First-principles data

| crystal | space group | case | functional | remark | ΔE$_{f}$ [eV] |
|---|---|---|---|---|---|
| TaWSe$_{4}$ | Pmma, #51 | W$_{\mathrm{Se}}$[0] (next to 2 Ta and 1 W), relative to the pure elements, supercell of 24 atoms | DFT-HSE06 | doubtful: it includes the strain energy of another functional's geometry | 4.71 |